{"compound": "a-SiO2 with a surface OH coverage of 4.1 per nm²", "system": "butanal adsorbed, 1.45 nm² cell", "method": "HSE06-D3(BJ)//r2SCAN+rVV10", "remark": "not checked against measurements; one patch of a glass that a learned potential made; the slab has a lower form", "molecular ΔE_ads (negative for binding) [eV]": -1.23}